Calculated properties

At the r2SCAN+rVV10 level, a surface N atom (bonded to 2 H and Al, and to Ti of the adsorbate; 0.1 Å above the adsorbate-free surface's top heavy atom) beside the adsorbed product of the step N-H* + TiCl4 → N-TiCl3* + HCl on (NH2 + H)/AlN(10-10) (one Al-NH2 bond per top Al, one N-H bond per top N) (at a coverage of 1.08/nm²) (remark: the product may have lower forms) shows a bond length N-H of 1.02 Å, a bond length N-Al of 1.88 Å and a bond length N-Ti (to the adsorbate) of 2.25 Å.